Simulation summary

formula, space group, case, theory, remark, result
Nb4CoP, P4/mcc, "Te substituting for P, 1 in 4", r2SCAN meta-GGA, -, substitutional energy 3.18 eV
TaAu4, I4/m, -, HISS+SOC, -, theoretical bandgap energy 0.00 eV
Ba3Cd4Au4, Immm, -, DFT (PBEsol), -, atomic volume 26.2 Å³ per atom
IrBiO4, P2_1/c, -, N12, -, DOS near E_F (about ±0.4 eV) 0.584 states/eV per atom
Pd5AuInSb, Amm2, -, DFT (PBEsol), -, formation energy from the elements -0.39 eV atom⁻¹
MnRh3Ga2, P-3m1, "(11-20) surface, 8.5 Å film", SevenNet-0 (machine-learned potential), -, surface energy 1.56 J m⁻²
Rb2Sr4Bi2O9F, P1, near pair, DFT (PBEsol), -, theoretical maximum bandgap in the neighbourhood of the Fermi energy 0.938 eV; theoretical highest occupied to lowest unoccupied eigenvalue gap 0.938 eV
La2SiO5, P21/c, "Ti substituting for La (8-fold site), 1 in 8", HSE06 hybrid DFT, -, substitutional energy 3.45 eV
La2Pd2Au3, C2/m, -, vdW-DF2, -, DOS near E_F (about ±0.4 eV) 0.493 states/eV per atom
Be2ZnSe3(010), Cc, film 16.9 angstroms in thickness, HSEsol, -, theoretical minimum direct band gap 3.616 eV
Li2Tl, Cmcm, "In-on-Tl substitution, site fraction 1/12", r2SCAN+rVV10, -, DOS near E_F (about ±0.4 eV) 0.273 states/eV per atom
Cu4Al3, R-3, "neutral Al antisite on the Cu site (next to 6 Al and 8 Cu), supercell size: 28 atoms", r2SCAN meta-GGA, -, mean outward NN displacement Δr around the defect 0.003 Å; maximum host-atom displacement 0.059 Å
VCoAs(001), Pnma, film 6.8 angstroms in thickness, DFT-LDA, -, theoretical bandgap energy 0.00 eV
LuCuIn, P-62m, -, BEEF-vdW, doubtful, DOS near E_F (about ±0.2 eV) 0.424 states/eV per atom
CaLaAuSn, F-43m, "Pb-on-Sn substitution, site fraction 1/8", HSE06 hybrid DFT, doubtful: it includes the strain energy of another functional's geometry, substitutional energy 0.19 eV
ordered Si0.25Ge8.75C, R3m, -, r2SCAN meta-GGA, -, unit-cell edge length a 7.757 Å; c 47.48 Å